| compound | method | density [g/cm3] | energy relative to competing phases [meV atom⁻¹] | cohesion energy [eV atom⁻¹] |
|---|---|---|---|---|
| NaScSi2O6 pyroxene | r2SCAN | 3.21 | -32 | 6.31 |